Calculated properties

formula & symmetry & theory & result \\
\hline
hexagonal GdYPt$_{4}$Sn$_{2}$ & P-6m2, #187 & r2SCAN & plasma frequency ω$_{p}$ 4.41 eV; rms electron group velocity at E$_{F}$ 5.90 ×10⁵ m/s; λ × ρ$_{0}$ 16.0 ×10⁻¹⁶ Ω m²; smallest intraband plasma frequency 2.93 eV; maximum plasma frequency 4.99 eV; product of resistivity and electron mean free path along the most favourable axis 13.0 ×10⁻¹⁶ Ω m² \\
orthorhombic W$_{2}$RhPt & Cmmm, #65 & r2SCAN & average Bader volume of W 13.8 Å3; average Bader volume of Rh 15.1 Å3; average Bader volume of Pt 17.0 Å3 \\